Within r²SCAN, OsBe3 (I4/mmm) is found to have a ΔHf of -0.33 eV/atom.

Within GGA-PBE, Ta6AlSn (Pm-3) is found to have a ΔHf of -0.07 eV/atom.

KNi3Se6 (potassium nickel selenide) (P-31m) was studied in r²SCAN+rVV10, where its ΔHf equals -0.48 eV/atom.

Within r²SCAN, NiPdPtGe (nickel palladium platinum germanide) (Fmmm) is found to have a ΔHf of -0.33 eV/atom.

Sr2CrF6 (I4/mmm) was studied in r²SCAN+U, where its ΔHf equals -3.61 eV/atom.

BaAgSF (P4/nmm) was studied in r²SCAN, where its ΔHf equals -2.27 eV/atom.

Within GGA-PBE, intermetallic LaRh2Be2 (I4/mmm) is found to have a ΔHf of -0.51 eV/atom.

Within r²SCAN+rVV10, Li3S4Sb (Pban) is found to have a ΔHf of -0.82 eV/atom.

Bi4MnS7 (bismuth manganese sulfide) (C2/m) was studied in r²SCAN, where its ΔHf equals -0.54 eV/atom.

Within r²SCAN+D4, H3IO2 (P1) is found to have a ΔHf of -0.77 eV/atom.

NaP2ScSe6 (P-31c) was studied in r²SCAN, where its ΔHf equals -0.85 eV/atom.

EuNO2V (P4/mmm) was studied in r²SCAN, where its ΔHf equals -2.35 eV/atom.

KAuTe4 (potassium gold telluride) (P2/c) was studied in r²SCAN+rVV10, where its ΔHf equals -0.34 eV/atom.

NaSnP (sodium tin phosphide) (P6_3mc) was studied in rev-vdW-DF2, where its ΔHf equals -0.31 eV/atom.

intermetallic Ti3W5Cu6 (P4/mmm) was studied in GGA-PBE, where its ΔHf equals -0.03 eV/atom.

Hg (P6_3/mmc) (no spin) was studied in r²SCAN, where its ΔHf equals 0.00 eV/atom.